First-principles data

1. CoRuSi2Y2 (P-4m2): DFT (r2SCAN) density of states within about 0.4 eV of the Fermi level 0.520 states/eV per atom
2. Y3Zn2Si4 (C2/m), (110) surface, 11.3 Å film: optB88-vdW work function 3.87 eV
3. AlInPd2 (P4/mmm), (110) surface, 4.3 Å film: MVS (remark: doubtful) density of states within about 0.2 eV of the Fermi level 0.527 states/eV per atom
4. GaAl3As2Sb2 (R3m): rVV10 computed gap between filled and empty levels 0.000 eV
5. Co4Cu2Ni (R3m): DFT-LDA density of states within about 0.4 eV of the Fermi level 1.130 states/eV per atom, spin polarisation near the Fermi level -58.59 %, largest spin moment on one atom 1.580 μB
6. GaMgZn (P-6m2), (11-20) surface, 8.7 Å film: hybrid DFT (HSE06) computed band gap 0.00 eV
7. Al2BGaP4 (P3m1), (11-20) surface, 7.4 Å film: hybrid DFT (HSE06) mean distance to the nearest neighbour 2.171 Å, distance between the film's outermost nuclei 6.289 Å, shortest distance between two atoms 1.890 Å
8. orthorhombic PdSi, titanium substituting for palladium (TiPd), 1 in 16: TM density of states within about 0.4 eV of the Fermi level 0.346 states/eV per atom
9. O5Sc2Zn2 (R3m), neutral zinc-on-scandium antisite defect (ZnSc) (5-fold site), 36-atom cell: r²SCAN+rVV10 net spin moment of the cell 1 μB, largest spin moment on one atom 0.216 μB
10. BrHSSr (P6_3mc), (11-20) surface, 7.0 Å film: hybrid DFT (HSE06) ionization energy 6.06 eV
11. AlNi (P-3m1), indium substituting for aluminum (InAl) (next to 9 Al and 3 Ni), 1 in 27: DFT (r2SCAN) (remark: doubtful: the cells may be in different spin or electronic states, so their differences needn't come from the stated change) net spin moment of the cell 12.13 μB
12. S8Ta2VW (P3m1), neutral tantalum vacancy (Vac_Ta) (site 2 of 2), 36-atom cell: r²SCAN+D3(BJ) density of states within about 0.4 eV of the Fermi level 0.292 states/eV per atom, spin polarisation near the Fermi level -12.67 %, largest spin moment on one atom 1.009 μB